Simulation summary

With PBEsol, we obtain for YPtAlGe in Cmcm a formation energy of -1.00 eV per atom.